[HSE06 hybrid DFT] Sc2IrCo (space group Fm-3m): theoretical band gap = 0.0 eV
[r2SCAN+D3(BJ)] Ti2I5Br (space group Amm2): theoretical band gap = 0.2 eV